Calculated properties

Calculations on NaCaLaCl6 in P3 with HISS (remark: without LO-TO splitting) yield a top zone-centre optical mode of 243 cm⁻¹.
With DFT-PBEsol, we obtain for NbRb3SeTe3 in R3m, No. 160 (biaxial ε∥ = +1.2%, (0001) plane) a strain-induced change in total energy of 0.674 meV atom⁻¹ and a mean in-plane stress (negative in compression) of 0.222 GPa.
Calculations on AgBS2 in C2/m with DFT-PBEsol yield a density of states N(E) averaged over approximately EF ± 0.2 eV of 0.316 states/eV per atom, a polycrystalline shear modulus in the Voigt-Reuss-Hill approximation of 18.84 GPa, an aggregate Young's modulus Y (VRH) of 50.70 GPa, a Hill-averaged Poisson ratio of 0.345, a polycrystalline P-wave velocity of 4.268 km s⁻¹ and an aggregate shear-wave velocity VS of 2.074 km s⁻¹.
Calculations on L12 CrNi3 in Pm-3m (-2% uniaxial strain along [001]) with DFT-PBEsol yield an atomic volume of 10.6 Å3/atom.
With DFT-r2SCAN, we obtain for MoHf3CN3 in Amm2, No. 38 a ρ of 12.41 g/cc, a mean NN distance of 2.207 Å, a lattice parameter along the a axis of 3.191 Å, a cell length b of 6.351 Å, a c-axis lattice parameter of 9.055 Å and an average Mo-site bond length (6 nearest neighbors) of 2.284 Å.
With DFT-PBEsol, we obtain for TlAsF6 in R-3 (+3% biaxial strain in the (11-20) plane) (remark: doubtful: two programs disagree under PBEsol) a lowest zone-centre optic mode frequency (negative when imaginary) of 22.95 cm⁻¹.
Calculations on the Ba-Sr-Cu compound Ba2Sr2Cu in P4/mmm, No. 123 with DFT-r2SCAN yield an E_form of 0.02 eV per atom.
With DFT-HSE06, we obtain for ZrGeO4 in I4_1/a, No. 88 (+1.6% biaxial strain in (100), no Poisson relaxation) a calculated smallest direct gap of 5.821 eV, a strain-induced change in total energy of 8.174 meV atom⁻¹ and a mean in-plane stress (negative in compression) of 7.552 GPa.